Simulation summary

HSE06 run on In3Al2AsSb4 in R3m, under an applied pressure of 1.5 GPa finished: calculated Eg^dir = 0.420 eV
r²SCAN run on MgTiCu2 in Fm-3m finished: ρ = 5.750 g cm⁻³, average nearest-neighbor distance = 2.654 angstrom, unit cell dimension a = 6.129 angstrom, ⟨dNN⟩ (Ti site, 8-fold coordination) = 2.654 angstrom